Simulation summary

At the SevenNet-0 (machine-learned potential) level, Ca₄Ga₃Ge (#25) shows a shear modulus (Hill average) of 15.63 GPa, a Young's modulus (Hill average) of 41.11 GPa, a Poisson's ratio (Hill average) of 0.315, a longitudinal speed of sound in a polycrystal of 4.075 km/s, a transverse speed of sound in a polycrystal of 2.117 km/s and an elastic Debye temperature of 237.2 K. According to BLYP, AgCu2GaS4 (Pmn21) (-3% uniaxial strain along [001]) has a density of states within about 0.4 eV of the Fermi level of 0.678 states/eV per atom. According to PBEsol, WGe2 (I4/mmm) has a theoretical band gap of 0.0 eV. According to vdW-DF2, Al₄CoNiRu₂ (#119) has a density of states within about 0.4 eV of the Fermi level of 0.508 states/eV per atom and an energy relative to the P4/mmm order with 100% unlike pairs of 14.07 meV/atom. At the HSE06 level, Hg₂Pb₃S₅ (#12) shows an energy of formation of -0.3 eV/atom. At the r2SCAN level, CdPb₂S₂Se₂Sn (#6) (biaxially strained by +0.8% in the (100) plane) shows a longest distance from Pb to its first shell of neighbours of 3.271 Å and a strain normal to the (100) plane of -0.543 %. At the r2SCAN level, SrCu2CdSb2 (P-3m1) shows a density of 6.915 g/cm³, a mean distance to the nearest neighbour of 2.795 Å, a lattice constant a of 4.453 Å, a lattice constant c of 7.979 Å and a mean distance from the Cd site to its 12 nearest neighbours of 3.027 Å. At the LDA level, HfS₂SnTe₂ (#164) shows a volume of 24 Å³/atom.